First-principles data

[HSE06 on r2SCAN geometries] amorphous multicomponent oxide with In, Ga and Zn cations in a mole ratio of 3:2:1, Zn atom (bonded to 4 O; to 5 O without the defect; 2.43 Å from the defect) at interstitial H (charge +1; as a hydroxyl; nearest metals Zn at 2.4 Å, Ga at 2.5 Å, Zn at 2.5 Å, In at 2.9 Å and In at 3.1 Å) (remark: such values missed their lab check; a learned potential made the glass): ⁶⁷Zn quadrupolar coupling constant C_Q = 34.0 MHz
[LAK on r2SCAN geometries] amorphous multicomponent oxide with In, Ga and Zn cations in a mole ratio of 2:1:3, Zn atom (bonded to 4 O at 1.92 to 2.10 Å), quenched structure 7, no defects (remark: such values missed their lab check; a learned potential made the glass): ⁶⁷Zn quadrupolar coupling constant C_Q = 29.6 MHz